With PBEsol, we obtain for a sulfur-for-selenium substitution in a sheet of HgTeSe2 (1/24 substitution) a substitution energy of 0.01 eV.
With BLYP, we obtain for a chlorine-for-tellurium substitution in Sn2SSe2Te [C2/m, monoclinic] (1/4 substitution) (remark: doubtful: it includes the strain energy of another functional's geometry) a substitution energy of -1.27 eV.
With MACE-MPA-0 (machine-learned potential), we obtain for a manganese-for-molybdenum substitution in Chevrel-phase Mo3S4 (1/12 substitution) a substitution energy of 0.12 eV.
Calculations on a nitrogen-for-phosphorus substitution (site 1 of 8) in Ga3Al3B2P8 [R3m, rhombohedral] (1/24 substitution) with PBEsol yield a substitution energy of 0.19 eV.
Calculations on a phosphorus-for-oxygen substitution in Na3WO4Cl [P4/nmm, tetragonal] (1/16 substitution) with optB86b-vdW (remark: doubtful: it includes the strain energy of another functional's geometry) yield a substitution energy of 5.93 eV.
Calculations on a tin-for-indium substitution in ordered In0.4Al0.6P [C2, monoclinic] (1/6 substitution) with HSE06 (remark: doubtful: it includes the strain energy of another functional's geometry) yield a substitution energy of 1.77 eV.
Calculations on a zirconium-for-hafnium substitution in Hf3VC4 [Pm-3m, cubic] (1/12 substitution) with r2SCAN yield a substitution energy of 0.25 eV.
Calculations on a sulfur-for-selenium substitution (site 2 of 6) in Bi3InSe6 [P21/m, monoclinic] (1/24 substitution) with PBEsol yield a substitution energy of -0.02 eV.
Calculations on Zn substituting for Au (site 2 of 3) in La2Au4Ga3Al [C222] (1 in 12) with vdW-DF-cx (remark: doubtful: it includes the strain energy of another functional's geometry) yield a substitution energy of 0.19 eV.
Calculations on a zirconium-for-aluminum substitution in C54 RuAl2 (1/16 substitution) with r2SCAN yield a substitution energy of 1.91 eV.
Calculations on a gallium-for-aluminum substitution (13-fold site) in phi-Mn3Al10 (1/20 substitution) with MACE-MPA-0 (machine-learned potential) yield a substitution energy of 0.27 eV.
Calculations on a nickel-for-zinc substitution in ordered Mg0.625Zn0.375 [P63/mcm, hexagonal] (1/12 substitution) with SevenNet-l3i5 (machine-learned potential) yield a substitution energy of -0.27 eV.
With OFR2, we obtain for a bismuth-for-copper substitution in chalcopyrite CuGaTe2 [I-42d, tetragonal] (1/8 substitution) (remark: doubtful: it includes the strain energy of another functional's geometry) a substitution energy of 2.82 eV.
With r2SCAN, we obtain for a silver-for-zinc substitution in Sc2Cu2Zn [P4/mbm, tetragonal] (1/6 substitution) a substitution energy of 0.08 eV.
With LDA, we obtain for a nitrogen-for-oxygen substitution (site 1 of 3) in gamma-Ti3O5 [C2/c, monoclinic] (1/20 substitution) (remark: doubtful: it includes the strain energy of another functional's geometry) a substitution energy of 2.24 eV.
Calculations on P substituting for N (next to 1 Ti and 5 Zr) in Zr3TiN4 [P-1] (1 in 16) with SevenNet-l3i5 (machine-learned potential) yield a substitution energy of 2.35 eV.